First-principles data

Compound & Method & Remark & log₁₀ kub (s⁻¹), upper bound at T = 300 °C and p(N2) = 100 Pa \\
\hline
the gas-phase reaction CF3C(O)CCOH → CF3C(O)CCO + H & a collision-limit estimate on ωB97M(2)//PBE0-D3(BJ) with Lindemann falloff & not checked against measurements & -10.0 \\
gas-phase reaction SiI3OCH(CH3)2 → SiI2OCH(CH3)2 + I & a collision-limit estimate on r2SCAN-D4//PBE0-D3(BJ) with Lindemann falloff & not checked against measurements & -7.5 \\